Relaxed structures from a DFT study of SiH3SiH2 adsorbed on Co/Si-terminated CoSi2(110)

They can include metastable forms and reference structures, such as a clean host or a free molecule. Learned potentials proposed many of the starting structures, and made any amorphous part.

A slab (Co30H5Si62), relaxed in rev-vdW-DF2 with the first 54 atoms held:
97
Lattice="11.3475 0 0 -3.7825 10.6985 0 0 0 25" pbc="T T F"
Co 0 0 6
Si 6.935 0.446 6
Si 9.456 1.337 6
Co 5.043 1.783 6
Si 0.63 2.229 6
Si 3.152 3.12 6
Co -1.261 3.566 6
Si 5.674 4.012 6
Si 8.195 4.904 6
Co 3.783 5.349 6
Si -0.63 5.795 6
Si 1.891 6.687 6
Co -2.522 7.132 6
Si 4.413 7.578 6
Si 6.935 8.47 6
Co 2.522 8.915 6
Si -1.891 9.361 6
Si 0.63 10.253 6
Si 1.261 0.446 7.891
Co 8.195 0.892 7.891
Si 3.783 1.337 7.891
Si 6.304 2.229 7.891
Co 1.891 2.675 7.891
Si 8.826 3.12 7.891
Si 0 4.012 7.891
Co 6.935 4.458 7.891
Si 2.522 4.904 7.891
Si 5.043 5.795 7.891
Co 0.63 6.241 7.891
Si 7.565 6.687 7.891
Si -1.261 7.578 7.891
Co 5.674 8.024 7.891
Si 1.261 8.47 7.891
Si 3.782 9.361 7.891
Co -0.63 9.807 7.891
Si 6.304 10.253 7.891
Co 0 0 9.783
Si 6.935 0.446 9.783
Si 9.456 1.337 9.783
Co 5.043 1.783 9.783
Si 0.63 2.229 9.783
Si 3.152 3.12 9.783
Co -1.261 3.566 9.783
Si 5.674 4.012 9.783
Si 8.195 4.904 9.783
Co 3.783 5.349 9.783
Si -0.63 5.795 9.783
Si 1.891 6.687 9.783
Co -2.522 7.132 9.783
Si 4.413 7.578 9.783
Si 6.935 8.47 9.783
Co 2.522 8.915 9.783
Si -1.891 9.361 9.783
Si 0.63 10.253 9.783
Co 1.865 2.643 11.58
Co 6.955 4.493 11.585
Co 0.645 6.233 11.645
Co 5.647 7.975 11.614
Co -0.586 9.866 11.63
Si 1.241 0.414 11.707
Co 8.161 0.891 11.711
Si 8.825 3.138 11.694
Si -0.005 4.006 11.695
Si 2.541 4.884 11.729
Si 4.996 5.762 11.735
Si 7.595 6.724 11.718
Si -1.243 7.624 11.695
Si 1.26 8.473 11.678
Si 3.782 9.322 11.682
Si 6.29 10.207 11.685
Si 3.834 1.393 11.761
Si 6.275 2.256 11.754
Si 9.538 1.309 13.5
Si 2.843 3.005 13.539
Co -1.253 3.576 13.535
Co 2.499 8.886 13.522
Si 6.931 0.417 13.604
Si 0.603 2.162 13.597
Si 5.959 4.21 13.551
Si 8.24 4.989 13.584
Si -0.638 5.865 13.569
Si 1.907 6.625 13.576
Co -2.527 7.301 13.58
Si 4.406 7.509 13.593
Si 6.733 8.386 13.601
Si -1.683 9.468 13.622
Si 0.628 10.363 13.614
Co 7.584 10.554 13.57
Co 3.831 5.093 13.74
Co 4.943 2.175 13.795
H 3.703 5.182 15.319
Si 6.368 1.647 15.513
Si 4.301 3.596 15.61
H 7.426 2.573 16.021
H 3.183 3.118 16.484
H 5.902 0.771 16.635
H 5.373 4.062 16.555
